{"formula": "Ca2Zn2As3", "sg": "C2/m, monoclinic", "case": "at 300 K", "xc": "r2SCAN meta-GGA", "median vg (heat carriers, highest-κ direction) [km s⁻¹]": 1.7, "median lifetime of heat-carrying phonons along the direction of highest thermal conductivity [ps]": 6.0}
{"formula": "ordered Hg0.25Zn0.75S", "sg": "Pmn2_1, orthorhombic", "xc": "r2SCAN meta-GGA", "remark": "signs depend on the cell's orientation", "electronic part of the linear electro-optic coefficient r33 [pm/V]": -2.33, "electronic part of the linear electro-optic coefficient r13 [pm/V]": 1.13, "electronic part of the linear electro-optic coefficient r51 [pm/V]": 1.10, "electronic part of the linear electro-optic coefficient r23 [pm/V]": 1.00, "electronic part of the linear electro-optic coefficient r42 [pm/V]": 0.97}
{"formula": "CuGe2P3", "sg": "Cc, monoclinic", "xc": "r2SCAN meta-GGA", "phonon contribution to the Helmholtz free energy (T = 50 K) [meV per atom]": 46, "phonon contribution to the Helmholtz free energy (T = 100 K) [meV per atom]": 43, "phonon contribution to the Helmholtz free energy (T = 200 K) [meV per atom]": 30, "phonon contribution to the Helmholtz free energy (T = 298 K) [meV per atom]": 8, "phonon contribution to the Helmholtz free energy (T = 600 K) [meV per atom]": -100, "phonon contribution to the Helmholtz free energy (T = 1000 K) [meV per atom]": -302}
{"formula": "potassium lead hexanitronickelate(II)", "sg": "Fm-3, cubic", "xc": "r2SCAN+U and HSE06", "strongest IR peak position [cm^-1]": 1341, "intensity of the strongest IR band [km/mol]": 4638, "IR intensity summed over all modes [km/mol]": 6358, "maximum polar LO phonon wavenumber [cm^-1]": 1379}
{"formula": "BeCdSi2As4", "sg": "I-4, tetragonal", "case": "at 300 K", "xc": "r2SCAN meta-GGA", "phononic part of the thermal conductivity for heat flow along the crystallographic a axis [W/(m K)]": 18, "LTC along the b-axis [W/(m K)]": 18, "κ_lat (c axis) [W/(m K)]": 14}
{"formula": "KNaTe", "sg": "Pnma, orthorhombic", "xc": "r2SCAN+rVV10", "average second-order on-site IFC of K atoms [N/m]": 26, "average second-order on-site IFC of Na atoms [N/m]": 33, "average second-order on-site IFC of Te atoms [N/m]": 50}
{"formula": "CaCuScSeS2", "sg": "Cmcm", "xc": "HSE06 + SOC", "ratio of a-axis electrical conductivity to relaxation time at 900 K without doping [×10¹⁸ per Ω m s]": 0.00048, "σb/τ (undoped, 900 K) [×10¹⁸ per Ω m s]": 7.1e-05, "σcc/τ at zero doping and T = 900 K [×10¹⁸ per Ω m s]": 0.00023}
{"formula": "Sr2Cu2ZnO2Se2", "sg": "I4/mmm, tetragonal", "xc": "r2SCAN meta-GGA", "volume per atom [Å³/atom]": 16.8}
{"formula": "GeSb2Se4", "sg": "R3m, rhombohedral", "case": "at 300 K", "xc": "r2SCAN+rVV10", "median mean free path Λ of thermal energy carriers [nm]": 6.6, "median velocity of the phonons responsible for heat conduction [km s⁻¹]": 1.6, "median lifetime of the phonons responsible for heat conduction [ps]": 4.6}
{"formula": "BaLa4Si3O13", "sg": "P6_3, hexagonal", "xc": "r2SCAN meta-GGA", "theoretical band gap of the nonpolar reference structure [eV]": 4.50}
{"formula": "tin monosulfide", "sg": "Cmc2_1, orthorhombic", "case": "conduction-band electrons", "xc": "HSE06 + SOC", "thermopower S with 1e+18 carriers/cm³ at 600 K [μV K⁻¹]": -504, "thermopower S with 1e+19 carriers/cm³ at 600 K [μV K⁻¹]": -312, "thermopower S with 1e+20 carriers/cm³ at 600 K [μV K⁻¹]": -162, "thermopower S with 1e+21 carriers/cm³ at 600 K [μV K⁻¹]": -79}
{"formula": "Ca5Si2N6", "sg": "C2/c, monoclinic", "case": "p-type transport", "xc": "HSE06 + SOC", "thermopower S with 1e+18 carriers/cm³ at 600 K [μV K⁻¹]": 647, "thermopower S with 1e+19 carriers/cm³ at 600 K [μV K⁻¹]": 449, "thermopower S with 1e+20 carriers/cm³ at 600 K [μV K⁻¹]": 255, "thermopower S with 1e+21 carriers/cm³ at 600 K [μV K⁻¹]": 92}
{"formula": "MAX-phase Ti2GeC", "xc": "r2SCAN meta-GGA", "highest lattice vibrational frequency [cm^-1]": 663, "DOS-weighted average phonon frequency ωav [cm^-1]": 327, "Debye temperature ΘD based on the mean phonon frequency ⟨ω⟩ [K]": 627, "max. phononic bandgap width [cm^-1]": 195, "vibrational zero-point energy [meV per atom]": 60.8, "cv at 298 K [J g⁻¹ K⁻¹]": 0.440, "experiment": "Debye temperature = 728 K (211 MAX phase, from elastic constants)"}
{"formula": "Ag2CdSiTeSe3", "sg": "Cm, monoclinic", "xc": "r2SCAN+rVV10 and r2SCAN", "Fröhlich coupling constant α for electrons": 0.317, "electron polaron binding energy Ep [meV]": 6.8, "electron effective mass including polaronic renormalisation [m_e]": 0.12, "Fröhlich coupling constant α for holes": 0.912, "polaron binding energy Ep (holes) [meV]": 20, "polaronic hole mass [m_e]": 1.0}
{"formula": "ordered Mg0.2Hg0.8Te", "sg": "I-4m2, tetragonal", "case": "conduction-band electrons", "xc": "HSE06 + SOC", "thermopower S with 1e+18 carriers/cm³ at 900 K [μV K⁻¹]": -137, "thermopower S with 1e+19 carriers/cm³ at 900 K [μV K⁻¹]": -112}
{"formula": "zinc blende aluminum nitride", "case": "p-type transport", "xc": "r2SCAN + SOC", "(S²σ/τ)_max at room temperature [×10¹⁰ W/(m K² s)]": 47, "(S²σ/τ)_max at T = 600 K [×10¹⁰ W/(m K² s)]": 98, "(S²σ/τ)_max at T = 900 K [×10¹⁰ W/(m K² s)]": 140}
{"formula": "Nd2Co(SO4)2(TeO3)2", "sg": "P-1, triclinic", "xc": "r2SCAN+U", "average phonon frequency of the Nd atoms [cm^-1]": 138, "average phonon frequency of the Co atoms [cm^-1]": 213, "average phonon frequency of the Te atoms [cm^-1]": 184, "average phonon frequency of the S atoms [cm^-1]": 683, "average phonon frequency of the O atoms [cm^-1]": 470}
{"formula": "Ca2TiO4", "sg": "I4/mmm", "xc": "r2SCAN meta-GGA", "volume per atom [Å³/atom]": 12.4}
{"formula": "FeAsP", "sg": "P21/c", "xc": "r2SCAN meta-GGA", "average phonon frequency of the Fe atoms [cm^-1]": 289, "average phonon frequency of the As atoms [cm^-1]": 213, "average phonon frequency of the P atoms [cm^-1]": 341}
{"formula": "ZrPdSi", "sg": "Pnma", "xc": "r2SCAN + SOC", "remark": "The undoped crystal's own electrons and holes change the coefficient by 10 μV/K or more up to 10²¹ per cm³ at 300 K, up to 10²¹ at 600 K and up to 10²¹ at 900 K, and the second set's often at heavier doping and lower temperature too. Those values, of which some even have their sign reversed, hang on the overlap, and on giving electrons and holes the same relaxation time. HSE06 gives these bands no gap", "thermoelectric power of the undoped crystal parallel to the c axis at room temperature [μV K⁻¹]": -35, "thermoelectric power of the undoped crystal parallel to the c axis at 600 K [μV K⁻¹]": -32, "thermoelectric power of the undoped crystal parallel to the c axis at 900 K [μV K⁻¹]": -47}
{"formula": "CaSc2TiO6", "sg": "R3", "xc": "r2SCAN meta-GGA", "strongest IR peak position [cm^-1]": 416, "intensity of the strongest IR band [km/mol]": 3332, "IR intensity summed over all modes [km/mol]": 12195, "maximum polar LO phonon wavenumber [cm^-1]": 736}
{"formula": "m-tantalum trisulfide", "xc": "r2SCAN+rVV10", "ΔHf [eV per atom]": -0.96}
{"formula": "AgBSe2", "sg": "C2/c, monoclinic", "xc": "HSE06 + SOC", "number density of carriers of each sign without doping at 900 K [cm^-3]": 1e+15}
{"formula": "C3H4KN7O", "sg": "P2_1, monoclinic", "xc": "r2SCAN+rVV10 and r2SCAN", "single-crystal elastic constant C46 [GPa]": 4.3}